Simulation summary

tetragonal CaZn9Si2 [I41/amd, tetragonal] by anisotropic Eliashberg theory in PBEsol → superconducting temperature by anisotropic Eliashberg theory 2.9 K
trigonal POF3 [P-3m1, trigonal] by r2SCAN+rVV10 → bulk modulus 13 GPa
Sc5MgOs4 [P4/m], gap: HSE06, wavelength: 365, period: 100, width: 30, height: 150 by Meep, on PBEsol → wire-grid extinction ratio at 365 nm 41.0 dB, wire-grid transmittance at 365 nm 63 %
cubic PdPtBe4 [F-43m, cubic] by r2SCAN → density 9.28 g/cm³, energy above competing phases 115 meV/atom, cohesive energy 4.61 eV/atom, states at Fermi level 0.45 per eV per atom
CaGe2S2 [P-3m1] by r2SCAN+rVV10 → shear modulus 31 GPa, Young's modulus 79 GPa
hexagonal LiSc2MgTi2B12 [P6mm, hexagonal] by r2SCAN → theoretical band gap 0.00 eV
hexagonal Be4MoO7 [P63mc, hexagonal], temperature: 300 by r2SCAN → lattice thermal conductivity along c at 300 K by the Boltzmann equation in r2SCAN 31.42 W/(m K)
monoclinic ZnGaGeN3 [P21, monoclinic] by r2SCAN → density 6.07 g/cm³, energy above competing phases 4 meV/atom, cohesive energy 4.17 eV/atom